HISS gives an interstitial O defect in the near-interface region of an amorphous Al2O3/bixbyite In2O3(001) stack (0.0 Å into the amorphous Al2O3 from interface 2, bonded to 1 Al + 1 In + 1 O at charge +2, bonded to 4 In at charge -2) (remark: one site in one model; a metastable level in HSE06; the same calculation in HSE06 missed its lab check) a position of the +1/0 defect level above the bixbyite In2O3 valence band maximum of 1.42 eV.
optB88-vdW//rev-vdW-DF2 gives the reaction MoO2(acac)2* → MoO2(CH3C(O)CC(CH3)O)(acac)* + H* on Mo(110) precovered with 3.4 C2H5 per nm² (1.75 nm² cell, acac: acetylacetonate) (remark: the same calculation in rev-vdW-DF2 missed its lab check on clean surfaces' barriers) an intrinsic activation energy of the surface step, from the adsorbed reactant of 0.83 eV, a saddle-point energy with respect to the gaseous reactant of -4.35 eV and a ΔΔE_TS (covered − clean, each vs. gas phase) of 0.92 eV.
PBE0-D3(BJ)//ωB97X-D3(BJ) predicts that the reaction Rh(acac) + HF → RhH(acac)F in the gas phase (acac: acetylacetonate) (remark: the same calculation in ωB97M-V missed its lab check on activation energies; a ground state's spin is unsure) has a H(TS) − H(separated reactants) at 298 K on the singlet (S = 0) surface of -8.3 kJ mol⁻¹.
HSE06 hybrid DFT gives a cobalt interstitial in monoclinic As2Se3 (remark: a lower state may be missing; less sure for a partly filled d or f shell; a charge may not be stable; this method missed its lab check) a transition level (2−/0) above Ev of 1.97 eV and a transition level (2−/0) below Ec of 0.07 eV.
ωB97M-V/SMD//B3LYP-D4 with no outer waters predicts that the aqueous conversion of [Fe(C3H4N2)2(H2O)4]²⁺ (octahedral, quintet, ligand bound by 2 ring N, protonated at ring N ×2) to [Fe(C3H4N2)2(H2O)3]²⁺ (trigonal bipyramidal, quintet, ligand bound by 2 ring N, protonated at ring N ×2) (balanced by liquid water; ligand, in any protonation state: pyrazole) (remark: not checked against measurements) has a standard Gibbs energy difference (products − reactants) at 25 °C of 5.5 kJ mol⁻¹.
rev-vdW-DF2 predicts that atomic H on tetragonal-phase MoSi2(112), Si termination, precovered by 7.3 H per nm² (lateral cell area: 1.65 nm²) (remark: this method missed its lab check on clean surfaces) has a formation energy relative to H2(g) of -0.29 eV.
HSE06-D3(BJ)//r2SCAN+rVV10 predicts that the reaction S-H* + SiMe3(NMe2) → S-SiMe3* + HNMe2 (first ligand exchange) on zinc-blende ZnS(110) with 1 ML of H2S (one per surface Zn), one third dissociated to SH + H (lateral cell area of 1.22 nm²) (remark: r2SCAN+rVV10 missed its lab check on barriers; a barrierless path may exist; a higher saddle may lie on the way; a lower path may exist; the reference surface relaxed to a lower form; the saddle covers only a later part of the step; the saddle covers only part of the step) has a reverse activation barrier measured from the adsorbed final state of 1.10 eV.
HSE06-D3(BJ)//r2SCAN+rVV10 gives the ligand transfer F* + Al(C2H5)3 → C2H5* + AlF(C2H5)2, which hands C2H5 to a top In atom (originally bonded to 6 F) on InF3(01-12) surface (A = 1.17 nm² per surface cell) (remark: not checked against measurements) an energy of the deepest well located, relative to the separated reactants of -3.23 eV and an E(separated products) − E(most strongly bound state found) of 2.57 eV.
HSE06 hybrid DFT predicts that titanium at the gallium position in GaP (charge 0, spin 1/2, about D2 symmetry, nucleus: Ti with 4 P at 2.42 to 2.43 Å, part of the defect and with the most spin) (remark: not checked against measurements) has a ⁴⁷Ti QCC of 38.5 MHz and an EFG asymmetry parameter η of 0.36.
optB88-vdW//rev-vdW-DF2 predicts that the reaction COOH* → CO2* + H* on Al-terminated D023-ZrAl3(110) (remark: the same calculation in rev-vdW-DF2 missed its lab check) has an intrinsic activation energy of the surface step, from the adsorbed reactant of 1.26 eV.
r2SCAN+rVV10 gives a vacuum-separated HfO2 (101) slab containing 6 cation planes and constructed from the tetragonal structure (space group P42/nmc) (indexed on a 3.6 × 3.6 × 5.2 Å cell, with 2 H2O taken up on each face, doped with 1 La for Hf and 1 interstitial H per 45 Å² cell, dopants in the middle layers) (remark: not checked against measurements) a mean effective co-ordination number of lanthanum of 7.7, an average bond length around lanthanum of 2.441 Å, an average net Bader charge per La atom of 2.15 e, a shortest La–H distance of 2.91 Å and an average bond vector change in regions remote from the dopants of 0.07 Å.
RPBE gives one Ni adatom on the Au(111) surface biaxially compressed by 1.5% (remark: the same calculation in r2SCAN+rVV10 missed its lab check on metal adatoms) an adsorption energy relative to the free atom (negative = bound) of -2.459 eV.
TASK gives a Si dangling bond (backed by two N and one O) with As in place of the Si near the interface of Si2N2O on Si(001) (3.4 Å into the amorphous Si2N2O from interface 2) (remark: one site in one model; shallow levels aren't counted) a q for all EF within the Si band gap of 0.00 e.
RPBE//rev-vdW-DF2 gives CHCCHCHCHC(ads) on the mixed Ni–Si termination of NiSi(010) (unit cell edges b < a < c) (remark: the same calculation in rev-vdW-DF2 missed its lab check; the surface itself rearranges) a formation energy relative to CH4(g) and H2(g) of 7.99 eV.
r2SCAN meta-GGA predicts that chlorine at the carbon position complexed with scandium at the silicon position in 4H-SiC (P63mc) (4H phase, charge state 0, on the C site coordinated by 4 Si at 1.89 Å and the Si site coordinated by 4 C at 1.88 to 1.89 Å) has a C Bader charge averaged over 2 atoms located 2.4 Å from the center of the defect of -2.62 e, a C Bader charge (one atom, 2.5 Å from the defect center) of -2.63 e, a Si Bader charge averaged over 2 atoms located 2.9 Å from the center of the defect of 2.70 e, a Si Bader charge (one atom, 3.3 Å from the defect center) of 1.94 e, a q_Bader(C) for one atom 3.4 Å from the defect center (lower of 2 distinct values at this distance) of -2.81 e and a mean net Bader charge of 3 carbon atoms located 3.4 Å from the center of the defect (algebraically higher of 2 site types there) of -2.75 e.
HSE06 hybrid DFT predicts that the V_O + 2F defect close to the orthorhombic Hf0.5Zr0.5O2(100)/amorphous SiO2 interface (d_int = 5.7 Å (in a-SiO2, from interface #1)) (remark: one site in one model; includes a wider rearrangement of the stack; not checked against measurements) has a ΔE_pass vs. F2 molecules (exothermic < 0), EF at midgap of o-Hf0.5Zr0.5O2 of -8.95 eV and a passivation reaction energy (negative if exothermic) from 2 HF, releasing H2 (Fermi level at mid-gap of orthorhombic Hf0.5Zr0.5O2) of -3.14 eV.
rev-vdW-DF2 gives the reaction Rh(MeCp)* + O* → Rh(cyclo[C(CH2)CHCHCHCH])* + OH* on Rh(100) (remark: the barrier may be far too high, as the path may not begin at the reactant's lowest pose) a stretched C-H bond length in the TS geometry (bond breaking) of 1.38 Å, a dTS(H-O), forming bond of 1.20 Å, a ν_imag of the transition state (magnitude, slab frozen) of 1266 cm-1, a net charge on the adsorbate at the saddle point (Bader partitioning) of -0.70 e and a ZPE correction to the forward barrier of -0.12 eV.
rev-vdW-DF2 predicts that an ordered monolayer of the phosphonic acid C2H7O3P (R-PO(OH)2 → RPO3H* + H*, R = ethyl, H* on a surface anion) on uncovered (10-10) surface of hexagonal wurtzite-type ZnO (remark: not checked against measurements; a small difference, which magnifies errors; at one density or more, a proton has passed between the heads, so the equation gives their average form) has a differential reaction energy per molecule from 2.98 to 3.98 molecules/nm² (negative = favorable) of -1.8 eV.
optB88-vdW//rev-vdW-DF2 gives the reaction Ru(Me-amd)2(CO)2* → Ru(Me-amd)2(CO)* + CO* on Ru(0001) precovered with 5.7 NH per nm² (1.59 nm² cell, Me-amd: N,N'-dimethylacetamidinate) (remark: the same calculation in rev-vdW-DF2 missed its lab check on clean surfaces' barriers) an intrinsic activation energy of the surface step, from the adsorbed reactant of 0.24 eV and a saddle-point energy with respect to the gaseous reactant of -3.04 eV.
DD-PBE0 on HSE06 geometries predicts that aluminum at the zirconium position complexed with nitrogen at the oxygen position in monoclinic ZrO2 (P21/c) (charge +3, spin 1/2, on the O site with 3 Zr at a mean 2.09 Å, about C1 symmetry, nucleus: Al with 4 O at 1.81 to 1.89 Å and 1 N at 1.92 Å, part of the defect, 1.92 Å from the atom with the most spin) has a ²⁷Al nuclear quadrupole coupling constant (NQCC) of 11.1 MHz and an atomic spin population (Voronoi partitioning) of 0.011 electrons.
HSE06 ΔSCF gives an added O atom (bonded to 1 O at 1.47 Å, 2 Zn at 2.06 to 2.13 Å and 1 Hf at 2.17 Å; 0.4 Å into the amorphous In3GaZn2O8 from the interface) at interstitial O (charge 0; 0.4 Å into the amorphous In3GaZn2O8 from the interface) in a stack of amorphous HfO2/amorphous In3GaZn2O8 heterostructure (remark: atoms' shifts narrowly missed their lab check; one small model of the interface) an O 1s XPS peak shift toward higher binding energy from the average position inside the amorphous In3GaZn2O8 before the defect is introduced of 1.94 eV.
LAK on r2SCAN geometries gives an O atom (bonded to 2 Ga and 1 Zn at 1.83 to 1.96 Å) in amorphous GaZnO_x (Ga/Zn = 5/1) (defect-free, melt-quenched sample 5) (remark: such values missed their lab check; a learned potential made the glass) a C_Q (e²qQ/h) of ¹⁷O of 5.29 MHz.
r2SCAN-D4/SMD//B3LYP-D4 gives the aqueous AlCl2(H2O)-SbH2 + H3PO4 reaction (Al–Sb cleavage, AlSb cluster model) (1 M etchant, 3 more waters treated explicitly, bond from the metal to the incoming group forms first) (remark: this method missed its lab check; the change with temperature is unreliable; the metal has fewer neighbors than in many solids, so may react far more easily than its film; the metal may hold too few waters; ωB97M-V's barriers on metals are below measured ones) a log10 of the Eyring rate constant per bond (s⁻¹) at 80 °C and 1 M etchant of 7.7 and a log10 of the Eyring rate constant per bond (s⁻¹) at 160 °C and 1 M etchant of 7.3.
r2SCAN+rVV10 predicts that an MFM capacitor at 0 V (ferroelectric: tetragonal P4mm BaTiO3 (001), both electrodes: Cr (001)) (16 cation planes thick, ending in TiO2 below and BaO above, bcc Cr strained to fit the film, abrupt single-domain model, polarized away from the top interface, reached by spontaneous reversal from the opposite polarity, planes counted from the interface that the polarization points away from) (remark: not checked against measurements) has an out-of-plane polar offset Δz(cation–anion) at cation plane 7 of 0.14 Å, an out-of-plane polar offset Δz(cation–anion) at cation plane 8 of 0.15 Å, an out-of-plane polar offset Δz(cation–anion) at cation plane 9 of 0.13 Å, an out-of-plane polar offset Δz(cation–anion) at cation plane 10 of 0.14 Å, an out-of-plane polar offset Δz(cation–anion) at cation plane 11 of 0.12 Å and an out-of-plane polar offset Δz(cation–anion) at cation plane 12 of 0.13 Å.